Calculated properties

compound & symmetry & case & functional & remark & result \\
\hline
Cs2AuCdO & #2 & - & optB88-vdW & - & density of electronic states g(E) within roughly 0.4 eV on either side of the Fermi level 0.198 states/eV per atom \\
Ti5Ta2Nb & #42 & - & HSE06 & - & density of electronic states g(E) within roughly 0.4 eV on either side of the Fermi level 0.891 states/eV per atom \\
WPt6Ni & #123 & V_{Ni}×, 32-atom cell & r2SCAN & - & density of electronic states g(E) within roughly 0.4 eV on either side of the Fermi level 0.748 states/eV per atom; degree of spin polarisation around EF -19.91 %; maximum local spin moment 1.132 μ_B \\
Cr2HfVN4 & #160 & - & PET-OMat-S (machine-learned potential) & without LO-TO splitting & highest Γ-point phonon frequency 574 cm^-1 \\
TaW3S4Se4 & #44 & Ta_{i}×, 24-atom cell, from the pure elements & r2SCAN & doubtful: it includes the strain energy of another functional's geometry & formation energy E_f 1.22 eV \\
Pb3CdSnTe5 & #8 & - & r2SCAN & - & directional harmonic mean hole mass ⟨1/mh*⟩⁻¹ 0.194 m₀ \\
2H-BaNiO3 & P63/mmc & Ti substituting for Ni, 1 in 6 & PBEsol & - & ΔE_sub -6.57 eV \\
WSnS4 & #12 & - & rev-vdW-DF2 & - & theoretical E_gap 0.00 eV \\